First-principles data

revTPSS run on PdPtSi2 in P21/m (remark: doubtful: it includes the strain energy of another functional's geometry) finished: formation energy = -0.65 eV per atom
DFT-PBEsol run on stannic oxide (SnO2) in Fddd finished: formation energy = -1.29 eV per atom [measured: SnO2 (rutile, P42/mnm): formation enthalpy = -138.8 kcal/mol]
MACE-MPA-0 (machine-learned potential) run on HfNZr in Pmn21 finished: formation energy = -1.28 eV per atom
SevenNet-l3i5 (machine-learned potential) run on MnFeNi2 in Pmmm finished: formation energy = -0.06 eV per atom
DFT-PBEsol run on CdSnO3 in C2/m (remark: doubtful: it includes the strain energy of another functional's geometry) finished: formation energy = -1.40 eV per atom
DFT (LDA) run on Pb3Si in R3m (remark: doubtful: it includes the strain energy of another functional's geometry) finished: formation energy = 0.40 eV per atom
PBE+U run on Al16Gd4Ni3 in P4/mmm finished: formation energy = -0.46 eV per atom
MACE-MPA-0 (machine-learned potential) run on ordered Mg0.375Zn0.625S in Pm finished: formation energy = -1.04 eV per atom
DFT (LDA) run on indium gallium zinc oxide (InGaZnO4) in R3m finished: formation energy = -2.00 eV per atom
rev-vdW-DF2 run on O4Sn3Sr in Cm finished: formation energy = -1.69 eV per atom
SCAN run on Cs2Sn2PtS4 in Fmmm (remark: doubtful: it includes the strain energy of another functional's geometry) finished: formation energy = -0.66 eV per atom
DFT-PBEsol run on AsLuSb in C2 finished: formation energy = -0.78 eV per atom
DFT-PBEsol run on GeSeSn4Te4 in R3m finished: formation energy = -0.27 eV per atom
MACE-MPA-0 (machine-learned potential) run on ordered Ga0.75In0.25Sb in R3m finished: formation energy = -0.14 eV per atom
DFT-PBE run on GeN8Si4Ti in I-4 (remark: doubtful) finished: formation energy = -0.77 eV per atom
DFT-PBE run on Al5InP6 in P31m finished: formation energy = -0.56 eV per atom